Computed values

According to GGA-PBEsol, the band of the antisymmetric C-H stretch of CH3 bonded to C (2 modes per cell) at the reacting site after the step O-H* + SiMe3(OEt) → O-SiMe2(OEt)* + CH4 on a-SiO2 (4.1 OH/nm²) (1.5 nm² cell) (remark: one small patch, and a learned potential made the glass; the product may have lower forms) has an average length of the stretching bonds of 1.103 Å.